Computed values

(0001) graphite surface, one impact of a neutral 42 eV Ar atom, incident along the normal, on a line that passes 0.70 Å from C at the top and 0.72 Å from C at the top, slab at 0 K by r2SCAN molecular dynamics (remark: not checked against measurements; one trajectory, not a mean) → final translational energy E_f of scattered Ar 6.87 eV, E_f/E_i of the scattered Ar 16.4 %, angle between the outgoing direction of the reflected Ar and the surface normal 5 °, change in flight direction of the Ar projectile on reflection 175 °